First-principles data

Crystal & Symmetry & Functional & Remark & Energy of mixing from RuNiGeSi and RuNiSnSi in the Pm structure [meV/atom] \\
\hline
monoclinic Ru$_2$Ni$_2$SnGeSi$_2$ & Pm, #6 & DFT-PBEsol & doubtful: it includes the strain energy of another functional's geometry & 47.07 \\